DFT results

According to DFT (r2SCAN), the tetragonal Ni2LuGe2(1 0 0) surface (No. 139) (6.0 Å thick) has a γ_surf of 1.71 J m-2.
At the DFT-PBEsol level, the rhombohedral NiMnTe2(11-20) surface (No. 166) (7.6 Å thick) shows a mean nearest-neighbor separation of 2.583 Å, an extent of the slab's atomic coordinates along the surface normal of 6.092 Å and a minimum interatomic distance of 2.530 Å.
According to PBE+D3(BJ), orthorhombic TiHfN2Cl2 (No. 25) has a cell parameter a of 3.376 Å, a cell length b of 4.042 Å and a c-axis length of 7.864 Å.
According to GFN1-xTB (tight binding), the neutral V_Ge defect (site 1 of 2) in R8 Ge (supercell of 32 atoms) has a density of states within about 0.4 eV of the Fermi energy of 0.308 states/eV per atom.
At the r2SCAN+rVV10 level, a sheet of 1T-Sc2CCl2 (P-3m1) (2 layers) shows a VBM depth below vacuum of 6.15 eV.
According to DFT (r2SCAN), Br substituting for S in rock-salt ScS (Fm-3m) (1 in 16) has a substitution energy E_sub of 2.24 eV.
According to r2SCAN+rVV10, the Cr_Mo defect in hexagonal MoWS2Te2 (No. 187) ((0001) biaxial strain ε_∥ = -1.6% (ordered-cell indexing), 1 of 4 sublattice sites) has a substitution energy E_sub of 1.14 eV.
At the DFT-PBEsol level, monoclinic AlScY2N4 (No. 8) (remark: doubtful) shows an electron band mass of 0.69 m₀.